DFT results

According to r²SCAN+rVV10, chromium sesquioxide [No. 167] (biaxially strained by +2% in the (10-10) plane, cell otherwise fixed) has a magnetization M of 0.0 μ_B/atom. According to PBE+D3(BJ), CdHgBr4 [No. 115] has a hole effective mass (harmonic mean over directions) of 0.758 mₑ.